First-principles data

At the r²SCAN on r²SCAN+rVV10 geometries level, the adsorbed product of the step O-H* + Ti(OiPr)4 → O-Ti(OiPr)3* + iPrOH on amorphous HfO2 with 6.7 OH per nm² (coverage 0.84 per nm²) (remark: one small patch, and a learned potential made the glass; the product may have lower forms) shows a ΔVL on adsorption with respect to the adsorbate-free substrate of -0.11 eV. At the r²SCAN on r²SCAN+rVV10 geometries level, the adsorbed product of the step O-H* + WF6 → O-WF5* + HF on ZnO(10-10) (wurtzite), hydroxylated, with 3.0 terminal OH/nm², 3.0 bridging OH/nm² and 3.0 H2O/nm² (areal coverage of 0.75 per square nanometer) (remark: the product may have lower forms) shows a ΔVL on adsorption with respect to the adsorbate-free substrate of 0.92 eV. According to r²SCAN on r²SCAN+rVV10 geometries, reacted O2 (turned into HO2 (with H from the slab, on Si)) on β-Si3N4(0001) with 6.0 Si-H and 6.0 NH per nm² (areal coverage of 0.67 per square nanometer) (remark: other products may be lower) has a ΔVL on adsorption with respect to the adsorbate-free substrate of 0.41 eV. At the r²SCAN on r²SCAN+rVV10 geometries level, intact adsorbed SiI4 on amorphous SiO2 with 4.1 OH per nm² (coverage 0.69 per nm²) (remark: one small patch, and a learned potential made the glass; the surface is metastable, as it has a lower form) shows a ΔVL on adsorption with respect to the adsorbate-free substrate of -0.06 eV.